First-principles data

LaMg₂Al [F-43m] | r²SCAN | bare intraband plasma frequency ħω_p 3.44 eV | position of the lowest plasmon resonance 12.11 eV | solar absorptance α_s (opaque) 38 % | luminous transmittance T_lum for a 10 nm thin film 12 % | average interband dielectric loss factor ε″ over the 800–2500 nm band 38
PtAlSn [F-43m] | r²SCAN | absorption cross section per unit volume of a small sphere in water from 400 to 700 nm 23 μm²/μm³ | absorption cross section per unit volume of a small sphere in water from 700 to 1350 nm 5.9 μm²/μm³
LaRu₂In₂B [P4/mmm] | r²SCAN | absorptive part of the interband relative permittivity at 3 eV 13 | absorptive part of the interband relative permittivity at 5 eV 7.6
HfZr₂C₃ [C2/m] | r²SCAN | stiffness coefficient c11 470 GPa | stiffness coefficient c12 115 GPa | stiffness coefficient c13 120 GPa | stiffness coefficient c22 471 GPa | stiffness coefficient c23 121 GPa | stiffness coefficient c33 466 GPa